Compound & Space group & Functional & Result \\
\hline
LiAc$_2$MnO$_6$ & Fm$\bar{3}$m & DFT (r2SCAN) & site-averaged Mn spin moment (incl. induced contributions) 2 μ_B \\
MoFeP2 & P63/mmc & DFT (r2SCAN) & site-averaged Fe spin moment (incl. induced contributions) 1.69 μ_B \\
AgMoTeO$_6$ & P$\bar{3}$1c & DFT (r2SCAN) & site-averaged Mo spin moment (incl. induced contributions) 0.79 μ_B \\
monoclinic Ti$_2$KF$_7$ & P2/m & r²SCAN+U & site-averaged Ti spin moment (incl. induced contributions) 1 μ_B \\
AgCdF4 & I4/mcm & DFT (r2SCAN) & site-averaged Ag spin moment (incl. induced contributions) 1 μ_B \\
FeHfF$_6$ & P$\bar{1}$ & r²SCAN+U & site-averaged Fe spin moment (incl. induced contributions) 4 μ_B \\
Sr$_3$Cr$_2$O$_8$ & C2 & r²SCAN+U & site-averaged Cr spin moment (incl. induced contributions) 1 μ_B \\
CsGdBeTe3 & Cmcm & r²SCAN+rVV10 & site-averaged Gd spin moment (incl. induced contributions) 7 μ_B \\